| compound | space group | system | method | result |
|---|---|---|---|---|
| VSb2Se4 | C2/m | at 300 K | r2SCAN+rVV10 | lattice thermal conductivity 2.0 W/(m K); isotopically pure lattice thermal conductivity 2.1 W/(m K); lattice thermal conductivity in 100 nm grains 1.6 W/(m K); lattice thermal diffusivity 1.3 mm²/s; isochoric heat capacity 1.52 MJ/(m³ K); heat capacity weighted anharmonic linewidth percent of frequency 1.9 |
| Mg2GeS4 | Pnma | at 600 K | r2SCAN | lattice thermal conductivity (a) 1.6 W/(m K); lattice thermal conductivity (b) 2.1 W/(m K); lattice thermal conductivity (c) 2.8 W/(m K) |